First-principles data

| crystal | theory | result |
|---|---|---|
| Σ7(123) tungsten bicrystal interface with oxygen incorporated interstitially at site 1 | PET-MAD (a learned potential) | segregation energy normalised per defect -3.49 eV; excess volume per unit grain boundary area 0.417 Å |
| O/Pt(1 ML)/Ir/Pt(111) system | PET-MAD (a learned potential) | O chemisorption energy at 1/4 ML -2.11 eV; E_ads(O) from 1/4 to 1/2 ML -1.49 eV; adsorption energy of oxygen on increasing the coverage from 1/2 to 1 ML -0.389 eV; perpendicular O vibrational frequency at 1/4 ML 458 cm-1 |
| oxygen adsorbed on Pt(111) strained by -1.3% | PET-MAD (a learned potential) | O chemisorption energy at 1/4 ML -2.01 eV; E_ads(O) from 1/4 to 1/2 ML -1.24 eV; adsorption energy of oxygen on increasing the coverage from 1/2 to 1 ML 0.0209 eV; perpendicular O vibrational frequency at 1/4 ML 466 cm-1 |
| O hopping along Si⁰-Si³⁺-BH(for O) at a Si(111)/SiO2 interface, model E (entry 50: Si-Si 2.34 Å, Si-O-Si 136°) at -1.5% strain with charge +1 | r2SCAN (VASP, relaxed, test path: True) | net energy change on hopping -0.808 eV; migration energy 1.95 eV |
| Σ3 (111) twin boundary in molybdenum with sulfur replacing the host atom at the crowded site | LDA (VASP, on a learned potential's structure) | segregation energy normalised per defect -2.20 eV; grain boundary energy per unit area -0.0485 J/m2 |
| Se_Si impurity at film site 14 in wide sample 5 of the Si/a-Ti0.50Si0.50 interface (local coordination 5 Ti + 3 Si) | r2SCAN | dopant-induced volume change ΔV 4.81 Å3; energy left over after taking out the dopant atom 0.00048 eV; absolute value of the volume change that persists after the dopant is removed 0.25 Å3 |
| Xe jump between two O neighbors of Si⁴⁺ in amorphous SiO2 (structure A, around site 60, Si-O-Si = 133° and 140°) | PET-MAD (a learned potential) | defect formation energy relative to the atom in c-Si -6.91 eV; net energy change on hopping 0.738 eV |
| O2 on the copper (111) surface at an oxygen coverage of 3/8 monolayer (oxygen placed away from the pair) | PET-MAD (a learned potential, free layers: 2, layers: 4) | Ea for O2 dissociation 0.00 eV; dissociative chemisorption energy ΔE_diss of O2 -2.23 eV |
| oxygen on a monolayer of Pd on Ru(0001) at +0.8% strain | the mean of r2SCAN and BEEF-vdW | O chemisorption energy at 1/4 ML -0.767 eV; E_ads(O) from 1/4 to 1/2 ML -0.191 eV; adsorption energy of oxygen on increasing the coverage from 1/2 to 1 ML 1.06 eV; ΔΦ at 1/4 ML 0.96 eV; perpendicular O vibrational frequency at 1/4 ML 450 cm-1; energy change on swapping the surface and subsurface layers under oxygen -0.091 eV/atom |
| oxygen adsorbed on Al(111) strained by +7.5% | PET-MAD (a learned potential) | O chemisorption energy at 1/4 ML -5.37 eV; E_ads(O) from 1/4 to 1/2 ML -5.83 eV; adsorption energy of oxygen on increasing the coverage from 1/2 to 1 ML -6.43 eV; perpendicular O vibrational frequency at 1/4 ML 349 cm-1 |
| Sb substituting for Ge in plane 4 (site 6, 2 Ge and 2 Si neighbors) at the a-Ti0.50(Si,Ge)0.50/Si0.5Ge0.5 interface, wide sample 6 | r2SCAN | dopant-induced volume change ΔV 7.79 Å3; energy left over after taking out the dopant atom 0.00073 eV; absolute value of the volume change that persists after the dopant is removed 0.17 Å3 |
| a Σ17(410) grain boundary in Mo, second form, with C in hole 1 | PET-MAD (a learned potential) | segregation energy normalised per defect -1.85 eV; grain boundary energy per unit area 1.35 J/m2; excess volume per unit grain boundary area 0.280 Å |
| O/W(110) after exposure to 3 L of O2 at 350 K | kinetic Monte Carlo on r2SCAN (VASP) | coverage of adsorbed oxygen 0.087 ML |
| Σ5(310) grain boundary in Co, second form, with its roomy atom taken out and its tight atom taken out, in a 2-fold cell | PET-MAD (a learned potential) | segregation energy normalised per defect -1.39 eV; grain boundary energy per unit area 2.18 J/m2; excess volume per unit grain boundary area 0.439 Å |
| S for Si in plane 2 (site 1, with 4 Si as neighbours) at a contact of amorphous Ti0.50Si0.50 on Si, sample 17 | a tunnelling model on r2SCAN (VASP, relaxed) | log₁₀[ρc/(Ω cm²)] -9.37 |
| a Σ9(221) grain boundary in Cu with C in hole 1, in a 2-fold cell | PET-MAD (a learned potential) | segregation energy normalised per defect -0.759 eV; excess volume per unit grain boundary area 0.356 Å |